Relaxed structures from a DFT study of CH3CH2CH2CH adsorbed on Co/Si-terminated CoSi2(110)

They can include metastable forms and reference structures, such as a clean host or a free molecule. Learned potentials proposed many of the starting structures, and made any amorphous part.

A slab (C4Co30H8Si60), relaxed in rev-vdW-DF2 with the first 54 atoms held:
102
Lattice="11.3475 0 0 -3.7825 10.6985 0 0 0 25" pbc="T T F"
Co 0 0 6
Si 6.935 0.446 6
Si 9.456 1.337 6
Co 5.043 1.783 6
Si 0.63 2.229 6
Si 3.152 3.12 6
Co -1.261 3.566 6
Si 5.674 4.012 6
Si 8.195 4.904 6
Co 3.783 5.349 6
Si -0.63 5.795 6
Si 1.891 6.687 6
Co -2.522 7.132 6
Si 4.413 7.578 6
Si 6.935 8.47 6
Co 2.522 8.915 6
Si -1.891 9.361 6
Si 0.63 10.253 6
Si 1.261 0.446 7.891
Co 8.195 0.892 7.891
Si 3.783 1.337 7.891
Si 6.304 2.229 7.891
Co 1.891 2.675 7.891
Si 8.826 3.12 7.891
Si 0 4.012 7.891
Co 6.935 4.458 7.891
Si 2.522 4.904 7.891
Si 5.043 5.795 7.891
Co 0.63 6.241 7.891
Si 7.565 6.687 7.891
Si -1.261 7.578 7.891
Co 5.674 8.024 7.891
Si 1.261 8.47 7.891
Si 3.782 9.361 7.891
Co -0.63 9.807 7.891
Si 6.304 10.253 7.891
Co 0 0 9.783
Si 6.935 0.446 9.783
Si 9.456 1.337 9.783
Co 5.043 1.783 9.783
Si 0.63 2.229 9.783
Si 3.152 3.12 9.783
Co -1.261 3.566 9.783
Si 5.674 4.012 9.783
Si 8.195 4.904 9.783
Co 3.783 5.349 9.783
Si -0.63 5.795 9.783
Si 1.891 6.687 9.783
Co -2.522 7.132 9.783
Si 4.413 7.578 9.783
Si 6.935 8.47 9.783
Co 2.522 8.915 9.783
Si -1.891 9.361 9.783
Si 0.63 10.253 9.783
Co 8.2 0.883 11.62
Co 5.672 8.027 11.608
Co -0.629 9.806 11.638
Si 1.253 0.434 11.692
Si 3.792 1.33 11.676
Si 6.308 2.229 11.711
Co 1.908 2.671 11.675
Si 8.828 3.114 11.709
Si 0.009 4.017 11.669
Co 6.933 4.452 11.656
Si 2.511 4.909 11.671
Si 5.044 5.798 11.713
Co 0.61 6.25 11.654
Si 7.564 6.687 11.72
Si -1.276 7.585 11.69
Si 1.274 8.478 11.694
Si 3.773 9.355 11.702
Si 6.315 10.253 11.701
Si 6.972 0.458 13.537
Si 9.44 1.326 13.535
Co 5.022 1.724 13.531
Si 0.618 2.189 13.509
Si 3.224 3.148 13.545
Co -1.197 3.552 13.525
Si 8.219 4.92 13.538
Co 3.718 5.384 13.528
Si 1.869 6.71 13.524
Si 4.449 7.604 13.539
Si 6.876 8.457 13.536
Si 0.622 10.222 13.543
Si 5.659 4.016 13.582
Si -0.666 5.79 13.555
Co -2.5 7.198 13.558
Co 2.523 8.916 13.58
Si -1.865 9.4 13.55
Co -3.777 10.681 13.578
C 6.969 4.454 14.934
H 7.328 3.509 15.379
H 5.993 6.278 15.584
H 8.438 6.672 15.779
C 6.645 5.492 16.008
C 7.878 6.168 16.608
H 6.058 5.012 16.812
H 8.577 5.411 17.006
H 6.878 7.988 17.249
C 7.529 7.205 17.668
H 8.43 7.692 18.067
H 6.994 6.742 18.512

A slab (C4Co30H8Si60), relaxed in rev-vdW-DF2 with the first 54 atoms held:
102
Lattice="11.3475 0 0 -3.7825 10.6985 0 0 0 25" pbc="T T F"
Co 0 0 6
Si 6.935 0.446 6
Si 9.456 1.337 6
Co 5.043 1.783 6
Si 0.63 2.229 6
Si 3.152 3.12 6
Co -1.261 3.566 6
Si 5.674 4.012 6
Si 8.195 4.904 6
Co 3.783 5.349 6
Si -0.63 5.795 6
Si 1.891 6.687 6
Co -2.522 7.132 6
Si 4.413 7.578 6
Si 6.935 8.47 6
Co 2.522 8.915 6
Si -1.891 9.361 6
Si 0.63 10.253 6
Si 1.261 0.446 7.891
Co 8.195 0.892 7.891
Si 3.783 1.337 7.891
Si 6.304 2.229 7.891
Co 1.891 2.675 7.891
Si 8.826 3.12 7.891
Si 0 4.012 7.891
Co 6.935 4.458 7.891
Si 2.522 4.904 7.891
Si 5.043 5.795 7.891
Co 0.63 6.241 7.891
Si 7.565 6.687 7.891
Si -1.261 7.578 7.891
Co 5.674 8.024 7.891
Si 1.261 8.47 7.891
Si 3.782 9.361 7.891
Co -0.63 9.807 7.891
Si 6.304 10.253 7.891
Co 0 0 9.783
Si 6.935 0.446 9.783
Si 9.456 1.337 9.783
Co 5.043 1.783 9.783
Si 0.63 2.229 9.783
Si 3.152 3.12 9.783
Co -1.261 3.566 9.783
Si 5.674 4.012 9.783
Si 8.195 4.904 9.783
Co 3.783 5.349 9.783
Si -0.63 5.795 9.783
Si 1.891 6.687 9.783
Co -2.522 7.132 9.783
Si 4.413 7.578 9.783
Si 6.935 8.47 9.783
Co 2.522 8.915 9.783
Si -1.891 9.361 9.783
Si 0.63 10.253 9.783
Co 1.899 2.695 11.627
Co 0.615 6.229 11.597
Co 5.702 8.034 11.616
Si 1.275 0.452 11.714
Co 8.17 0.883 11.673
Si 3.778 1.333 11.707
Si 6.303 2.23 11.666
Si 8.825 3.117 11.689
Si -0.019 4.005 11.704
Co 6.92 4.46 11.663
Si 2.522 4.93 11.7
Si 5.026 5.823 11.692
Si 7.566 6.691 11.674
Si -1.263 7.579 11.71
Si 1.27 8.447 11.723
Si 3.796 9.339 11.684
Co -0.612 9.801 11.658
Si 6.312 10.257 11.689
Co 11.31 0.027 13.545
Si 9.447 1.349 13.522
Co 5.08 1.823 13.511
Si 0.66 2.251 13.523
Si 3.161 3.179 13.532
Si 5.584 4.059 13.523
Si 8.206 4.877 13.521
Co 8.792 7.081 13.521
Co 2.633 8.764 13.55
Si 6.877 0.351 13.568
Co 10.075 3.553 13.578
Co 3.742 5.485 13.577
Si -0.612 5.803 13.552
Si 1.717 6.623 13.586
Si 4.626 7.628 13.611
Si 6.953 8.474 13.589
Si -1.9 9.359 13.553
Si 0.689 10.22 13.574
C -0.599 9.75 14.933
H -0.303 8.787 15.384
H 2.776 1.089 15.55
H -3.102 10.494 15.903
C 2.815 0.08 16.001
C -2.308 10.504 16.686
H 3.619 0.119 16.761
H -2.311 9.489 17.121
H 1.076 1.856 17.286
C 1.127 0.852 17.737
H 0.155 0.644 18.206
H 1.887 0.882 18.533

A slab (C4Co30H8Si60), relaxed in rev-vdW-DF2 with the first 54 atoms held:
102
Lattice="11.3475 0 0 -3.7825 10.6985 0 0 0 25" pbc="T T F"
Co 0 0 6
Si 6.935 0.446 6
Si 9.456 1.337 6
Co 5.043 1.783 6
Si 0.63 2.229 6
Si 3.152 3.12 6
Co -1.261 3.566 6
Si 5.674 4.012 6
Si 8.195 4.904 6
Co 3.783 5.349 6
Si -0.63 5.795 6
Si 1.891 6.687 6
Co -2.522 7.132 6
Si 4.413 7.578 6
Si 6.935 8.47 6
Co 2.522 8.915 6
Si -1.891 9.361 6
Si 0.63 10.253 6
Si 1.261 0.446 7.891
Co 8.195 0.892 7.891
Si 3.783 1.337 7.891
Si 6.304 2.229 7.891
Co 1.891 2.675 7.891
Si 8.826 3.12 7.891
Si 0 4.012 7.891
Co 6.935 4.458 7.891
Si 2.522 4.904 7.891
Si 5.043 5.795 7.891
Co 0.63 6.241 7.891
Si 7.565 6.687 7.891
Si -1.261 7.578 7.891
Co 5.674 8.024 7.891
Si 1.261 8.47 7.891
Si 3.782 9.361 7.891
Co -0.63 9.807 7.891
Si 6.304 10.253 7.891
Co 0 0 9.783
Si 6.935 0.446 9.783
Si 9.456 1.337 9.783
Co 5.043 1.783 9.783
Si 0.63 2.229 9.783
Si 3.152 3.12 9.783
Co -1.261 3.566 9.783
Si 5.674 4.012 9.783
Si 8.195 4.904 9.783
Co 3.783 5.349 9.783
Si -0.63 5.795 9.783
Si 1.891 6.687 9.783
Co -2.522 7.132 9.783
Si 4.413 7.578 9.783
Si 6.935 8.47 9.783
Co 2.522 8.915 9.783
Si -1.891 9.361 9.783
Si 0.63 10.253 9.783
Co 6.931 4.462 11.612
Co 0.632 6.242 11.645
Co 5.676 8.017 11.617
Si 1.267 0.446 11.674
Co 8.201 0.887 11.655
Si 3.78 1.34 11.683
Si 6.303 2.231 11.718
Co 1.877 2.678 11.663
Si 8.82 3.118 11.709
Si -0.005 4.016 11.674
Si 2.534 4.907 11.693
Si 5.034 5.79 11.703
Si 7.574 6.689 11.702
Si -1.273 7.573 11.691
Si 1.264 8.466 11.672
Si 3.785 9.358 11.711
Co -0.616 9.805 11.659
Si 6.308 10.249 11.716
Si 6.91 0.441 13.539
Si 3.137 3.142 13.527
Co -1.239 3.624 13.527
Si 5.711 4.033 13.537
Si 8.153 4.889 13.54
Si -0.635 5.824 13.529
Si 1.895 6.653 13.534
Si 4.447 7.59 13.538
Si 6.899 8.454 13.54
Co 2.487 8.854 13.53
Si -1.877 9.335 13.523
Co -3.715 10.673 13.533
Si 9.47 1.355 13.576
Co 4.983 1.806 13.551
Si 0.578 2.215 13.559
Co 3.785 5.346 13.579
Co 8.823 7.131 13.578
Si 0.67 10.262 13.553
C 8.198 0.825 14.924
H 4.747 10.542 15.308
H 7.779 2.809 15.684
H 5.663 1.602 15.94
C 7.813 1.771 16.06
H 2.655 9.965 16.446
C 6.461 1.439 16.702
H 8.605 1.747 16.831
C 6.351 0.019 17.247
H 6.258 2.171 17.502
H 1.601 10.556 17.743
H 3.365 10.513 17.981

A slab (C4Co30H8Si60), relaxed in rev-vdW-DF2 with the first 54 atoms held:
102
Lattice="11.3475 0 0 -3.7825 10.6985 0 0 0 25" pbc="T T F"
Co 0 0 6
Si 6.935 0.446 6
Si 9.456 1.337 6
Co 5.043 1.783 6
Si 0.63 2.229 6
Si 3.152 3.12 6
Co -1.261 3.566 6
Si 5.674 4.012 6
Si 8.195 4.904 6
Co 3.783 5.349 6
Si -0.63 5.795 6
Si 1.891 6.687 6
Co -2.522 7.132 6
Si 4.413 7.578 6
Si 6.935 8.47 6
Co 2.522 8.915 6
Si -1.891 9.361 6
Si 0.63 10.253 6
Si 1.261 0.446 7.891
Co 8.195 0.892 7.891
Si 3.783 1.337 7.891
Si 6.304 2.229 7.891
Co 1.891 2.675 7.891
Si 8.826 3.12 7.891
Si 0 4.012 7.891
Co 6.935 4.458 7.891
Si 2.522 4.904 7.891
Si 5.043 5.795 7.891
Co 0.63 6.241 7.891
Si 7.565 6.687 7.891
Si -1.261 7.578 7.891
Co 5.674 8.024 7.891
Si 1.261 8.47 7.891
Si 3.782 9.361 7.891
Co -0.63 9.807 7.891
Si 6.304 10.253 7.891
Co 0 0 9.783
Si 6.935 0.446 9.783
Si 9.456 1.337 9.783
Co 5.043 1.783 9.783
Si 0.63 2.229 9.783
Si 3.152 3.12 9.783
Co -1.261 3.566 9.783
Si 5.674 4.012 9.783
Si 8.195 4.904 9.783
Co 3.783 5.349 9.783
Si -0.63 5.795 9.783
Si 1.891 6.687 9.783
Co -2.522 7.132 9.783
Si 4.413 7.578 9.783
Si 6.935 8.47 9.783
Co 2.522 8.915 9.783
Si -1.891 9.361 9.783
Si 0.63 10.253 9.783
Co 8.198 0.89 11.642
Co 1.895 2.666 11.621
Co 5.654 8.032 11.649
Co -0.631 9.811 11.609
Si 1.253 0.438 11.703
Si 3.793 1.338 11.702
Si 6.296 2.219 11.691
Si 8.834 3.114 11.675
Si 0.003 4.013 11.712
Co 6.951 4.454 11.673
Si 2.524 4.898 11.71
Si 5.052 5.801 11.67
Co 0.628 6.236 11.655
Si 7.555 6.693 11.673
Si -1.261 7.583 11.713
Si 1.26 8.47 11.718
Si 3.77 9.366 11.688
Si 6.318 10.258 11.694
Si 6.951 0.48 13.543
Si 9.459 1.307 13.537
Si 0.663 2.237 13.536
Si 3.134 3.11 13.535
Co 10.061 3.51 13.53
Si 5.667 3.975 13.513
Si 8.262 4.933 13.548
Co 3.85 5.336 13.528
Si 1.915 6.703 13.534
Co 8.76 7.172 13.531
Si 6.901 8.488 13.529
Si -1.846 9.385 13.543
Si 0.577 10.238 13.539
Co 5.047 1.769 13.576
Si -0.651 5.807 13.579
Si 4.384 7.575 13.558
Co 2.546 8.976 13.555
Co -3.778 10.691 13.581
C 0.671 6.207 14.925
H 1.026 5.239 15.321
H -0.259 8.017 15.667
H 2.148 8.436 15.871
C 0.382 7.203 16.047
H 3.036 6.15 16.429
C 1.645 7.822 16.659
H -0.2 6.695 16.838
C 2.639 6.812 17.217
H 1.348 8.54 17.441
H 3.499 7.315 17.683
H 2.165 6.173 17.979

A slab (C4Co30H8Si60), relaxed in rev-vdW-DF2 with the first 54 atoms held:
102
Lattice="11.3475 0 0 -3.7825 10.6985 0 0 0 25" pbc="T T F"
Co 0 0 6
Si 6.935 0.446 6
Si 9.456 1.337 6
Co 5.043 1.783 6
Si 0.63 2.229 6
Si 3.152 3.12 6
Co -1.261 3.566 6
Si 5.674 4.012 6
Si 8.195 4.904 6
Co 3.783 5.349 6
Si -0.63 5.795 6
Si 1.891 6.687 6
Co -2.522 7.132 6
Si 4.413 7.578 6
Si 6.935 8.47 6
Co 2.522 8.915 6
Si -1.891 9.361 6
Si 0.63 10.253 6
Si 1.261 0.446 7.891
Co 8.195 0.892 7.891
Si 3.783 1.337 7.891
Si 6.304 2.229 7.891
Co 1.891 2.675 7.891
Si 8.826 3.12 7.891
Si 0 4.012 7.891
Co 6.935 4.458 7.891
Si 2.522 4.904 7.891
Si 5.043 5.795 7.891
Co 0.63 6.241 7.891
Si 7.565 6.687 7.891
Si -1.261 7.578 7.891
Co 5.674 8.024 7.891
Si 1.261 8.47 7.891
Si 3.782 9.361 7.891
Co -0.63 9.807 7.891
Si 6.304 10.253 7.891
Co 0 0 9.783
Si 6.935 0.446 9.783
Si 9.456 1.337 9.783
Co 5.043 1.783 9.783
Si 0.63 2.229 9.783
Si 3.152 3.12 9.783
Co -1.261 3.566 9.783
Si 5.674 4.012 9.783
Si 8.195 4.904 9.783
Co 3.783 5.349 9.783
Si -0.63 5.795 9.783
Si 1.891 6.687 9.783
Co -2.522 7.132 9.783
Si 4.413 7.578 9.783
Si 6.935 8.47 9.783
Co 2.522 8.915 9.783
Si -1.891 9.361 9.783
Si 0.63 10.253 9.783
Co 1.898 2.668 11.619
Co 0.596 6.252 11.634
Co 5.676 8.007 11.628
Co -0.618 9.818 11.607
Si 1.254 0.434 11.701
Co 8.19 0.871 11.658
Si 3.793 1.338 11.695
Si 6.299 2.222 11.686
Si 8.835 3.093 11.667
Si 0.01 4.017 11.672
Co 6.96 4.475 11.739
Si 2.502 4.913 11.684
Si 5.014 5.8 11.703
Si 7.586 6.704 11.715
Si -1.294 7.599 11.717
Si 1.266 8.472 11.695
Si 3.77 9.335 11.707
Si 6.319 10.248 11.689
Si 5.556 3.978 13.446
Si 6.903 0.436 13.509
Si 9.502 1.345 13.522
Si 0.641 2.213 13.525
Co -1.228 3.562 13.502
Si -1.8 9.413 13.546
Co 5.022 1.767 13.568
Si 3.099 3.108 13.554
Si 8.251 4.877 13.623
Co 3.718 5.359 13.566
Si -0.667 5.832 13.558
Si 1.799 6.673 13.555
Co 8.741 7.275 13.642
Si 4.426 7.59 13.553
Si 6.805 8.507 13.56
Co 2.509 8.894 13.573
Si 0.587 10.215 13.564
Co -3.769 10.661 13.584
C 7.753 6.038 14.972
H 6.662 6.186 15.036
H 7.234 3.456 16.162
H -1.882 5.789 16.273
C 8.406 6.095 16.337
H 8.409 7.14 16.698
H 8.803 3.392 16.991
C 7.757 3.723 17.094
C 7.681 5.221 17.381
H 6.626 5.54 17.446
H 7.295 3.141 17.905
H 8.13 5.431 18.366
